DFT results

| compound | space group | case | lab value | theory | remark | result |
|---|---|---|---|---|---|---|
| Zn3Mo2O9 | P21/m, #11 | Ge_Mo defect (site 2 of 2), 1 out of 4 | - | sX-LDA | - | calculated width of the largest electronic gap close to EF 2.038 eV; calculated HOMO-LUMO energy gap ΔEHL 0.583 eV; total spin moment ms of the cell 2 μ_B; largest local magnetic moment (spin contribution) 0.829 μ_B |
| ZnMoN2 | P63mc, #186 | neutral v_Mo defect, 32-atom supercell | - | PBEsol+DMFT | - | largest persistent d-electron local moment in the paramagnet 0.066 μ_B; maximum instantaneous local moment of a d shell 1.657 μ_B |
| MgSc2Br6 | C2/m, #12 | 2D form, layer count 3 | - | HSE06+D3(BJ) | - | mean density of states in a window of roughly ±0.2 eV centred on EF 0.477 states/eV per atom |
| Bi5SbSe3Te6 | Cm, #8 | - | - | LDA | doubtful: the gap is so narrow that the bands may be inverted | direction-averaged hole mass mh (harmonic mean) 0.190 m0 |
| stannite Cu2HgSnSe4 | I-42m, #121 | Ru_Cu defect, 1 out of 8 | undoped Cu2HgSnSe4 (stannite, I-42m): band gap 0.17 eV (300 K, direct) | HSE06 | - | calculated width of the largest electronic gap close to EF 0.367 eV; calculated HOMO-LUMO energy gap ΔEHL 0.000 eV |
| L10 VRh | - | (110) facet, 21.0 Å thin film | - | SevenNet-0 (machine-learned potential) | - | specific surface energy 2.4 J m⁻² |
| NdCoSi3 | I4mm, #107 | - | - | PBEsol | - | mean density of states in a window of roughly ±0.2 eV centred on EF 1.152 states/eV per atom; spin polarisation near the Fermi level 71.76 %; largest local magnetic moment (spin contribution) 3.096 μ_B |
| YAu2Ga2 | P4/nmm | - | - | HISS | - | calculated band-gap energy 0.0 eV |